Mo(110), with half a layer of O in threefold hollows (2×1), N atom (bonded to 2 C and Ti, and to Mo of the surface; one of 2 alike) of intact adsorbed Ti(NMe2)4, coverage 0.89 per nm²; r2SCAN on r2SCAN+rVV10 geometries (remark: at best metastable, as a reacted form is lower); ground-state QTAIM charge of N: -1.22 e; net Bader charge of the core-ionized nitrogen atom, core-hole charge included: -1.19 e; ΔN_Bader of the adsorbate (core-hole state minus ground state, overestimates charge transfer): 0.55; highest minus lowest initial-state N 1s core-level shift (CLS) among like atoms: 0.09 eV
bare In0.5Ga0.5As(110), N atom (bonded to 2 C, and to Ga of the surface) of intact adsorbed pyridine, coverage 0.69 per nm²; r2SCAN on r2SCAN+rVV10 geometries (remark: the alloy is an ordered stand-in); ground-state QTAIM charge of N: -1.37 e
bare m-ZrO2(-111) surface, N atom (bonded to 2 C and Si) of intact adsorbed SiH3(NiPr2), adsorbed at a surface density of 0.75 × 10¹⁴ per cm²; r2SCAN on r2SCAN+rVV10 geometries; ground-state QTAIM charge of N: -1.50 e; net Bader charge of the core-ionized nitrogen atom, core-hole charge included: -1.31 e; ΔN_Bader of the adsorbate (core-hole state minus ground state, overestimates charge transfer): 0.19
pristine GaN(10-10), N atom (in C4H13N2Si; bonded to 2 C and Si) of reacted SiH(NMe2)3 (split into C4H13N2Si (on Ga and N) and C2H6N (on Ga)), adsorbed at a surface density of 1.01 × 10¹⁴ per cm²; r2SCAN on r2SCAN+rVV10 geometries (remark: other products may be lower); ground-state QTAIM charge of N: -1.57 e; net Bader charge of the core-ionized nitrogen atom, core-hole charge included: -1.34 e; ΔN_Bader of the adsorbate (core-hole state minus ground state, overestimates charge transfer): 0.18
amorphous InGaZnO4 with 6.9 OH per nm², N atom (in C12H33HfN4; bonded to 2 C and Hf, and to Ga of the surface) of reacted Hf(NEtMe)4 (turned into C12H33HfN4 (with H from the slab, on Ga and O)), coverage 0.43 per nm²; r2SCAN on r2SCAN+rVV10 geometries (remark: one small patch, and a learned potential made the glass; the surface is metastable, as it has a lower form; other products may be lower); ground-state QTAIM charge of N: -1.25 e; net Bader charge of the core-ionized nitrogen atom, core-hole charge included: -1.19 e; ΔN_Bader of the adsorbate (core-hole state minus ground state, overestimates charge transfer): 0.25
bare (001) surface of C54-TiSi2, N atom (bonded to 2 C and Ta) of intact adsorbed Ta(NtBu)(NEt2)3, adsorbed at a surface density of 0.64 × 10¹⁴ per cm²; r2SCAN on r2SCAN+rVV10 geometries (remark: the thin slab distorts; the surface is metastable, as it has a lower form; partly dissociated, with a bond stretched by over 18%; at best metastable, as a reacted form is lower; a bond of the surface opens; a charge-transfer final state, so the main line may lie higher); net Bader charge of the core-ionized nitrogen atom, core-hole charge included: -1.16 e; ΔN_Bader of the adsorbate (core-hole state minus ground state, overestimates charge transfer): 0.75
bixbyite In2O3, N_{O}-Hf_{In}, charge 0, on the In site with 6 O at 2.13 to 2.23 Å, atom: N with 1 Hf at 2.07 Å and 3 In at 2.13 to 2.20 Å, part of the defect; DFT (r2SCAN); N Bader charge q (ground state): -1.57 e
Si3N4(0001) (β phase, NH2: 6.0 nm⁻², NH: 6.0 nm⁻²), surface N atom (bonded to 2 H and Si, and to Zr of the adsorbate; 0.1 Å above the adsorbate-free surface's top heavy atom) beside the adsorbed product of the step N-Zr(NEtMe)3* + NH3 → N-Zr(NH2)(NEtMe)2* + HNEtMe (earlier: Zr(NEtMe)4 binds at N-H and loses NEtMe as HNEtMe), adsorbed at a surface density of 0.67 × 10¹⁴ per cm²; r2SCAN on r2SCAN+rVV10 geometries (remark: the product may have lower forms); ground-state QTAIM charge of N: -1.62 e; net Bader charge of the core-ionized nitrogen atom, core-hole charge included: -1.44 e
beta-Ga2O3, Zr_{Ga}-N_{O}, charge 0, on the O site with 4 Ga at 1.87 to 2.07 Å and the Ga site with 6 O at 1.94 to 2.07 Å, atom: N with 3 Ga at 1.86 to 2.00 Å and 1 Zr at 2.11 Å, part of the defect; DFT (r2SCAN); N Bader charge q (ground state): -1.64 e
bare cubic TaN(100), distorted, surface N atom (bonded to 4 Ta, and to Hf of the adsorbate; 0.2 Å above the adsorbate-free surface's top heavy atom) beside intact adsorbed Hf(NMe2)4, coverage 0.65 per nm²; r2SCAN on r2SCAN+rVV10 geometries (remark: the thin slab distorts; the surface is metastable, as it has a lower form); ground-state QTAIM charge of N: -1.66 e; net Bader charge of the core-ionized nitrogen atom, core-hole charge included: -1.40 e
AlN, Y_{Al}-Ge_{Al}, charge +1, atom: N with 1 Ge at 1.84 Å, 2 Al at 1.88 to 1.90 Å and 1 Y at 2.19 Å, 1.8 Å from the defect; DFT (r2SCAN); N Bader charge q (ground state): -2.04 e; N Bader charge variation ΔQ with respect to the perfect lattice: 0.37 e
additional N atom in a-Ti35Al15N50, in one cell, at the most stable site, with nearby atoms Al 1.88, Ti 2.05, Ti 2.08, Ti 2.09, Ti 2.09 Å away; DFT (r2SCAN) (remark: a learned potential made the glass); net Bader charge of the nitrogen atom: -1.79 e; estimated partial volume per N atom: 6.1 Å^3; change in net moment of the cell on inserting nitrogen: -2.05 μB; maximum host-atom displacement (N atom): 0.50 Å
0.25 ML O(fcc)/Ir(111)-(2×2), N atom (in C3H9AlN; bonded to 3 C and Al) of reacted AlH3(NMe3) (split into C3H11AlN (on Ir and O) and H (on Ir)), adsorbed at a surface density of 0.98 × 10¹⁴ per cm²; r2SCAN on r2SCAN+rVV10 geometries (remark: other products may be lower); ground-state QTAIM charge of N: -1.30 e
(101) face of alpha-cristobalite (SiO2) bearing 4.9 NH2 groups per square nanometer, surface N atom (bonded to H and Si, and to Si of the adsorbate; donating an H bond to N; level with the adsorbate-free surface's top heavy atom) beside the adsorbed product of the step N-H* + Si2Cl6 → N-Si(SiCl3)Cl2* + HCl (SiCl3 = trichlorosilyl), adsorbed at a surface density of 0.61 × 10¹⁴ per cm²; r2SCAN on r2SCAN+rVV10 geometries (remark: one of several forms of this termination; the surface is metastable, as it has a lower form; the product may have lower forms); ground-state QTAIM charge of N: -2.01 e; net Bader charge of the core-ionized nitrogen atom, core-hole charge included: -1.60 e
bare (111)-oriented aluminum surface, N atom (bonded to 2 C, and to Al of the surface; one of 2 alike) of intact adsorbed Sn(NMe2)4, adsorbed at a surface density of 0.91 × 10¹⁴ per cm²; r2SCAN on r2SCAN+rVV10 geometries (remark: partly dissociated, with a bond stretched by over 18%; at best metastable, as a reacted form is lower); ground-state QTAIM charge of N: -1.42 e; net Bader charge of the core-ionized nitrogen atom, core-hole charge included: -1.30 e; ΔN_Bader of the adsorbate (core-hole state minus ground state, overestimates charge transfer): 0.54
m-HfO2, N_{i}-Nb_{Hf}, charge +2, atom: N with 2 O at 1.44 to 1.49 Å, 1 Nb at 2.07 Å and 1 Hf at 2.60 Å, part of the defect; DFT (r2SCAN); N Bader charge q (ground state): -0.07 e
hexagonal La2O3 (P-3m1), N on O's site next to Zr on La's site, charge -2, on the O site with 6 La at 2.73 Å, atom: N with 1 Zr at 2.09 Å and 5 La at 2.69 to 3.25 Å, part of the defect; DFT (r2SCAN); N Bader charge q (ground state): -1.80 e
Ru(0001), with a quarter layer of O in hcp hollows (2×2), N atom (in C8H20N2Si; bonded to 2 C and Si) of reacted SiH2(NEt2)2 (split into C8H20N2Si (on O and Ru) and 2 × H (on Ru)), coverage 0.57 per nm²; r2SCAN on r2SCAN+rVV10 geometries (remark: other products may be lower); ground-state QTAIM charge of N: -1.55 e; net Bader charge of the core-ionized nitrogen atom, core-hole charge included: -1.33 e; ΔN_Bader of the adsorbate (core-hole state minus ground state, overestimates charge transfer): 0.45